First-principles data

DFT (r2SCAN) run on Y2LuAlO6 (space group R-3) (remark: without LO-TO splitting) finished: maximum zone-center phonon frequency (no LO-TO splitting) = 697 cm-1
DFT (PBEsol) run on TiAl4 (space group I4/m) finished: c-axis resistivity scaling figure of merit (ρ0λ) = 20.48 10⁻¹⁶ Ω m²
DFT (r2SCAN) run on K₂SrCd₂S₄ (space group C2/m, no. 12) finished: computed bandgap = 2.09 eV
DFT (r2SCAN) run on Hg₆ZnS₂Se₅ (space group R3m, no. 160), applied [0001]–[11̄00] shear of +3.38% (remark: without LO-TO splitting) finished: maximum zone-center phonon frequency (no LO-TO splitting) = 259 cm-1
hybrid DFT (HSE06) run on Nb2WAl3 (space group R-3m) finished: DOS within ~0.2 eV of EF = 0.477 states/eV per atom
DD-RSH-CAM run on Rb2SeBr4 (space group I4/mmm), -1% biaxial strain in the (110) plane finished: computed direct gap Eg,dir = 4.413 eV
TASK run on Al₅N₂As₃ (space group Imm2, no. 44) (remark: doubtful: so small a gap may close between the k-points) finished: computed bandgap = 0.03 eV
DFT (PBEsol) run on Li₂ZnBr₂Cl₂ (space group Cmm2, no. 35) finished: VRH shear modulus G = 6.65 GPa, E_VRH = 17.53 GPa, maximum zone-centre phonon frequency ω_max of the modelled cell = 369.6 cm-1, mixing enthalpy with respect to P4̄2m Li₂ZnBr₄ and P4̄2m Li₂ZnCl₄ = -0.033 meV atom⁻¹, Poisson's ratio from the Hill-averaged bulk and shear moduli = 0.318, polycrystalline longitudinal elastic wave velocity vl = 2.881 km/s